Calculations on Ag3Bi4MgSr2 (P-4m2) with r2SCAN+rVV10 yield a CIE 1976 lightness of 73, an a* (CIELAB colour) of 0.00, a CIE 1976 b* coordinate of -4 and a C* (CIELAB color) of 4.
Calculations on MnTiF6·6H2O (R-3) with r2SCAN+U+rVV10 shifted to the HSE06 gap yield a long-wavelength refractive index of 1.46, an electronic contribution to the dielectric constant of 2.14, a refractive index at 589 nm of 1.48, a zero-frequency electronic birefringence Δn(0) of 0.013, a birefringence Δn at 589 nm of 0.012 and a V-number of 39.
With r²SCAN, we obtain for AuCu4La2Si3 (P-4m2) a density of states at the Fermi level of 0.36 per eV per atom.
With r²SCAN, we obtain for CuMg4Pd (I422) a Pd quadrupolar coupling constant CQ (absolute value) of 144 MHz, a highest pure quadrupole resonance frequency of palladium of 43.3 MHz, a Vzz at the Cu nucleus of -6.32 ×10²¹ V/m², an asymmetry parameter η of the Cu EFG tensor of 0.00, a Cu quadrupolar coupling constant CQ (absolute value) of 33.6 MHz and a highest pure quadrupole resonance frequency of copper of 16.8 MHz.
With HSE, we obtain for Ga4O8PbSr (Imm2) a theoretical bandgap energy of 4.78 eV.
Calculations on Sc5As2Se (Pnma) with r²SCAN yield a 3d orbital population per Sc atom (occupied states) of 2.0, a barycentre of the filled part of the Sc 3d band referenced to the Fermi energy of -1.90 eV, a 4s orbital population per As atom (occupied states) of 1.6, a barycentre of the filled part of the As 4s band referenced to the Fermi energy of -11.63 eV, a 4p orbital population per As atom (occupied states) of 4.1 and a barycentre of the filled part of the As 4p band referenced to the Fermi energy of -3.60 eV.
Calculations on La4Mg5Sr (P4/mmm) with r²SCAN yield a ⟨q_Bader⟩(Sr) of 1.13 e, a ⟨q_Bader⟩(La) of 0.64 e and a ⟨q_Bader⟩(Mg) of -0.74 e.
Calculations on BaO6SnTe (P312) with r²SCAN yield a 5s orbital population per Te atom (occupied states) of 0.7, an occupied Te 5s band center relative to the valence band maximum of -8.83 eV, a 5p orbital population per Te atom (occupied states) of 1.3, an occupied Te 5p band center relative to the valence band maximum of -4.58 eV, a 2p orbital population per O atom (occupied states) of 5.1 and an occupied O 2p band center relative to the valence band maximum of -1.81 eV.